Heusler AlCo2Nb (Fm-3m) was studied in r²SCAN, where its formation energy equals -0.5 eV atom⁻¹.
triclinic Al3N5Sr3 (P-1) was studied in r²SCAN, where its formation energy equals -1.3 eV atom⁻¹.
Within r2SCAN+rVV10, orthorhombic Cd3S2Se (Fdd2) is found to have a formation energy of -0.8 eV atom⁻¹.
triclinic GeO6V2 (P-1) was studied in r2SCAN+U, where its formation energy equals -2.2 eV atom⁻¹.
orthorhombic Ga5NbRu6 (Cmmm) was studied in r²SCAN, where its formation energy equals -0.4 eV atom⁻¹.
triclinic AgAu3In4Te8 (P1) was studied in r2SCAN+rVV10, where its formation energy equals -0.3 eV atom⁻¹.
Within r²SCAN, orthorhombic Co2RuSn3 (Pmma) is found to have a formation energy of 0.0 eV atom⁻¹.
orthorhombic B4CrNd (Pbam) (no spin) was studied in r2SCAN+rVV10, where its formation energy equals -0.5 eV atom⁻¹.
monoclinic As2Ba2O11TeZn2 (P21/c) was studied in r²SCAN, where its formation energy equals -2.0 eV atom⁻¹.
orthorhombic In2MgO4 (Imma) was studied in r²SCAN, where its formation energy equals -2.1 eV atom⁻¹.
Within r2SCAN+rVV10, tetragonal MoNTa (P4/nmm) is found to have a formation energy of -0.9 eV atom⁻¹.
triclinic Ba8O32RhSr7 (P1) was studied in r²SCAN, where its formation energy equals -1.9 eV atom⁻¹.
Within r²SCAN, cubic Fe11Si5 (Pm-3m) is found to have a formation energy of -0.2 eV atom⁻¹.
Within r2SCAN+U, triclinic LiO10V4 (P-1) is found to have a formation energy of -2.4 eV atom⁻¹.
trigonal CdMg2O3 (P-3m1) was studied in r²SCAN, where its formation energy equals -2.3 eV atom⁻¹.
Within HSE06, rhombohedral InMg2O6Ta (R3) is found to have a formation energy of -2.6 eV atom⁻¹.
Within r2SCAN+rVV10, monoclinic AgFeMo2O8 (C2/m) is found to have a formation energy of -1.8 eV atom⁻¹.
ternary skutterudite Ge3Rh2Se3 was studied in r2SCAN+rVV10, where its formation energy equals -0.6 eV atom⁻¹.
Within r²SCAN, orthorhombic CaSn2Sr (Pmma) is found to have a formation energy of -0.8 eV atom⁻¹.
Within r²SCAN, monoclinic AgInS5Zn3 (P21) is found to have a formation energy of -0.8 eV atom⁻¹.
Within HSEsol, tetragonal Cl40HgTl24Zn7 (I-4m2) is found to have a formation energy of -1.1 eV atom⁻¹.
Within r²SCAN, monoclinic S5Sc6 (C2/m) is found to have a formation energy of -1.9 eV atom⁻¹.
Within r²SCAN, Mn5Ga2Al (I4/mmm) is found to have a formation energy of -0.2 eV atom⁻¹.
Within GGA-PBEsol, Zr4GaN2 (P63/mmc) is found to have a formation energy of -1.3 eV atom⁻¹.